Computed values

1. fluorinated wurtzite ZnO(10-10), with 11.9 F per nm², surface Zn atom (bonded to 3 O and F; 2.6 Å below the surface's top heavy atom; one of 4 alike): HSE06 ΔSCF on r2SCAN+rVV10 geometries (remark: its lab check passed, but had no case like this; the surface is metastable, as it has a lower form) binding energy offset of the zinc 2p3/2 photoemission peak from the substrate's own peak 0.02 eV
2. bare amorphous InGaZnO₄ substrate, surface Zn atom (bonded to 3 O; 3.0 Å below the surface's top heavy atom): HSE06 ΔSCF on r2SCAN+rVV10 geometries (remark: its lab check passed, but had no case like this; one small patch, and a learned potential made the glass) binding energy offset of the zinc 2p3/2 photoemission peak from the substrate's own peak 0.33 eV